DFT results

MgZr2H6 (magnesium zirconium hydride) [P-3m1] (spin-orbit: if heavy) was studied in r2SCAN, where its phonon-limited resistivity at 300 K along the best direction in r2SCAN, with any correction for spin-orbit coupling equals 16.78 μΩ cm, its ratio of the highest to the lowest resistivity by direction in r2SCAN, with any correction for spin-orbit coupling equals 827.16, its phonon-limited resistivity at 77 K by Ziman's formula in r2SCAN, with any correction for spin-orbit coupling equals 3.74 μΩ cm, its rise of the phonon-limited resistivity with temperature at 300 K in r2SCAN, with any correction for spin-orbit coupling equals 0.396 % per K, its Drude lifetime of the electrons at 300 K in r2SCAN, with any correction for spin-orbit coupling equals 23.4 fs and its plasma energy in r2SCAN, with any correction for spin-orbit coupling equals 2.88 eV.
Within r2SCAN, YGaN2 (yttrium gallium nitride) [Pbca] is found to have a density of 5.93 g/cm³ and a cohesive energy of 5.19 eV/atom.
Ti4Ta2O13 [C2/c] was studied in HSE06, on the structure from r2SCANh, where its electronic permittivity in HSE06 equals 5.47.
TeSe2 [P2/c] was studied in r2SCAN, where its net moment equals 0.00 μB/atom.
Within r2SCAN+rVV10, the (103) surface of Cd3ZnSn4As8 [P-4] is found to have a surface energy of 0.76 J/m2.
Within r2SCAN, BaSr3O4 [R-3] is found to have a calculated band gap of 3.33 eV.
Within r2SCAN+rVV10, In2TiS5 (indium titanium sulfide) [C2/m] is found to have a density of 4.13 g/cm³, an energy above competing phases of 75 meV/atom and a cohesive energy of 4.17 eV/atom.
KAg3Sn4Ge3Si3As12 [P1] was studied in strained cells' levels (r2SCAN, without spin-orbit coupling), where its holes' deformation potential equals 0.6 eV.
Within Boltzmann equation in PET-MAD, on a structure that the potential relaxed and DFT didn't, CuAu-I ordered InGaAs2 [P-4m2] (temperature: 300) is found to have a share of the lattice thermal conductivity that is tunnelling between modes at 300 K by the Boltzmann equation in a learned potential of 0.24 %, a share of the heat-carrying phonons' scattering that is by four-phonon collisions at 300 K by the Boltzmann equation in a learned potential of 11.1 %, a free path beyond which half of the heat is carried at 300 K by the Boltzmann equation in a learned potential of 193.5 nm, a lattice thermal conductivity along a at 300 K by the Boltzmann equation in a learned potential of 20.18 W/(m K), a lattice thermal conductivity along b at 300 K by the Boltzmann equation in a learned potential of 20.18 W/(m K) and a lattice thermal conductivity along c at 300 K by the Boltzmann equation in a learned potential of 17.99 W/(m K). In the lab, In0.5Ga0.5As (alloy, F-43m) shows a thermal conductivity of 0.05 W/(cm K) (polycrystal, lattice part, minimum of the alloy series).
HgZnI4 [I41cd] was studied in HSE06, where its calculated band gap equals 2.73 eV.
Y6SbS6 [R-3] was studied in r2SCAN, for the best-conducting or the mean polarisation, where its energy of the lowest plasmon for the best-conducting or the mean polarisation equals 1.77 eV.
Within r2SCAN, HfNbAs [Pnma] is found to have a bulk modulus of 172 GPa.
CuCmO2 [P63/mmc] (temperature: 300, grain: 50) was studied in Boltzmann equation in the hybrid HSE06, where its mean width of the phonons, as a share of their frequency, at 300 K by the Boltzmann equation in HSE06 equals 2.95 % and its share of the lattice thermal conductivity that is tunnelling between modes at 300 K by the Boltzmann equation in HSE06 equals 0.94 %.
Within the Boltzmann equation for a metal (r2SCAN, scaled by Ziman's formula, with PBEsol's spin-orbit correction), LiAg6Au [P4/mmm] (spin-orbit: if heavy) is found to have a phonon-limited resistivity at 77 K by Ziman's formula in r2SCAN, with any correction for spin-orbit coupling of 0.67 μΩ cm.
The (1 0 0) facet of Ba3TeO6 [P21/c] was studied in r2SCAN, where its surface energy equals 0.88 J/m2.
Within r2SCAN, the (11-20) surface of ThAu2Sn [P63/mmc] is found to have a work function of 4.10 eV.